Simulation summary

O dangling bond (backed by one Al) with F in place of the O near the interface of amorphous Al2O3 on monolayer WSe2, 1.0 Å into the a-Al2O3 from interface 2
functional: r²SCAN+rVV10
remark: one site in one model; shallow levels aren't counted
energetically favored charge state across the whole bandgap of monolayer (ML) WSe2: 0.00 e